crystal & space group & theory & result \\
\hline
NaGe3SbTe5 & R3m & the study of doping limits (r2SCAN+rVV10, against HSE06's band edges) & n-type pinning energy below the CBM 0.903 eV; VBM-referenced Fermi energy at the hole-doping limit 0.22 eV \\
CsN$_2$V & Fd$\bar{3}$m & the study of doping limits (r2SCAN, against HSE06's band edges) & n-type pinning energy below the CBM -1.126 eV; VBM-referenced Fermi energy at the hole-doping limit -0.13 eV \\
K2Ag2SnSe4 & P2/c & the study of doping limits (r2SCAN+rVV10, against HSE06's band edges) & n-type pinning energy below the CBM 0.304 eV; VBM-referenced Fermi energy at the hole-doping limit 0.39 eV \\
zinc-blende indium monoarsenide & F$\bar{4}$3m & the study of doping limits (r2SCAN+rVV10, against HSE06's band edges) & n-type pinning energy below the CBM -1.23 eV; VBM-referenced Fermi energy at the hole-doping limit -0.75 eV \\
AlSbO4 & Cmmm & the study of doping limits (r2SCAN, against HSE06's band edges) & n-type pinning energy below the CBM 0.26 eV; VBM-referenced Fermi energy at the hole-doping limit 1.48 eV; lesser of the p-type doping limit above E$_V$ and the n-type doping limit below E$_C$ 0.26 eV \\
barium triselenide & P$\bar{4}$2$_1$m & the study of doping limits (r2SCAN, against HSE06's band edges) & n-type pinning energy below the CBM 0.389 eV; VBM-referenced Fermi energy at the hole-doping limit -0.30 eV \\
AgAlSe$_4$Sn & I$\bar{4}$ & the study of doping limits (r2SCAN+rVV10, against HSE06's band edges) & n-type pinning energy below the CBM 0.70 eV; VBM-referenced Fermi energy at the hole-doping limit 0.56 eV \\
barium squarate & I4/mcm & the study of doping limits (r2SCAN, against HSE06's band edges) & n-type pinning energy below the CBM 1.78 eV \\
defect chalcopyrite HgAl2Se4 & I-4 & the study of doping limits (r2SCAN+rVV10, against HSE06's band edges) & n-type pinning energy below the CBM 0.20 eV; VBM-referenced Fermi energy at the hole-doping limit 0.75 eV \\
orthorhombic perovskite lanthanum gallium oxide & - & the study of doping limits (r2SCAN, against HSE06's band edges) & n-type pinning energy below the CBM 1.12 eV; VBM-referenced Fermi energy at the hole-doping limit 1.16 eV \\
BiS$_3$Sm & Pnma & the study of doping limits (r2SCAN+rVV10, against HSE06's band edges) & n-type pinning energy below the CBM 0.42 eV; VBM-referenced Fermi energy at the hole-doping limit 0.28 eV; max(n-type doping limit below CBM, p-type doping limit above VBM) 0.42 eV \\
KTP-type silver titanyl phosphate & - & the study of doping limits (r2SCAN, against HSE06's band edges) & n-type pinning energy below the CBM 1.98 eV; VBM-referenced Fermi energy at the hole-doping limit 1.56 eV \\